DFT results

A neutral B vacancy in Hg3(BO3)2 (R-3c) (B-rich) was studied in r2SCAN+rVV10, where its formation energy before relaxation equals 10.69 eV and its net magnetic moment change Δμ equals 1 μB. Within HSE06, the (112) surface of La2NiO4 (P42/ncm) (ending in O over half a plane of O, 2 Ni, 2 O and LaO, from the bulk band edges) is found to have an ionization energy of 4.99 eV.